Simulation summary

gas-phase dissociative ionization e⁻ + SnMe2(OMe) → SnMe2 + OCH3⁺ (rearranged) + 2 e⁻
functional: CCSD(T)//ωB97X-D3(BJ)
remark: not checked against measurements
thermodynamic threshold energy at 0 K: 9.43 eV

pristine NiAl(110), O atom (bonded to 2 O) of intact adsorbed O3, adsorption density 1.08 nm⁻²
functional: PBEsol ΔSCF on r2SCAN+rVV10 geometries
remark: not checked against measurements; at best metastable, as a reacted form is lower
core-level O 1s binding-energy shift (relative to O bonded to 2 O in gaseous O3, after adding the adsorbate-free surface's work function): -10.34 eV

underdense amorphous InGaZnO4 of density 5.24 g/cm³, O atom (bonded to 1 In and 2 Ga; 2.79 Å from the defect) at interstitial H (charge -1; as H on metal; nearest metals Ga at 1.5 Å, Ga at 2.8 Å, Zn at 3.0 Å, Ga at 3.1 Å and Zn at 3.7 Å)
functional: r²SCAN
remark: such values missed their lab check; a learned potential made the glass; usually not the lowest form at this charge; the sign means little, as η is near 1
electric quadrupole coupling constant C_Q of the O-17 nucleus: -4.79 MHz
electric field gradient asymmetry parameter: 0.99

tetragonal niobium trialuminide (space group I4/mmm), random distribution of niobium vacancies, tetragonal D022, Nb-site defect fraction 25%, equivalent to 6.2 in every 100 lattice sites
functional: GGA-PBEsol
typical d_NN(Nb–Nb): 3.79 Å
typical separation of Nb from its nearest Al neighbour: 2.70 Å
typical d_NN(Al–Al): 2.68 Å

Ru(0001) (clean surface), Hf(NO3)4 adsorbed on a full inhibitor layer of acetic acid (bound by AcOH → C2H3O2* + ½ H2; 7.6 per nm²), less one molecule per cell,, 1.57 nm² of surface per supercell
functional: rev-vdW-DF2//r2SCAN+rVV10
remark: not checked against measurements; the adsorbed precursor has a lower state, perhaps behind a barrier; the adsorbed precursor is ionized, so this holds only at about one per cell
non-dissociative adsorption energy (negative if bound): -0.80 eV

3C-carborundum, Al-on-Si substitution, each chemical potential set to the energy per atom of the pure element
functional: HSE
remark: not checked against measurements
defect formation enthalpy with the Fermi energy at midgap: 1.35 eV
favored charge state for the Fermi level at the gap center: -1 e
E_f(q = -1, E_F = E_VBM): 2.46 eV

the gas-phase dissociation n-C4F9⁺ → 1-C4F8⁺ + F, parent molecule: nonafluorobutyl radical
functional: ωB97M-V//ωB97X-D3(BJ)
remark: not checked against measurements
E_diss at 0 K: 3.81 eV

a shorted capacitor of polar (Pca21) Hf0.5Zr0.5O2 (001) between Mo(110) electrodes, 4 cation planes thick, ordered alloy, bcc Mo strained to fit the film, abrupt single-domain model, polarization counted from cubic fluorite
functional: r2SCAN+rVV10
remark: not checked against measurements
mean out-of-plane polar shift between the cation and anion sublattices in the bulk: 0.29 Å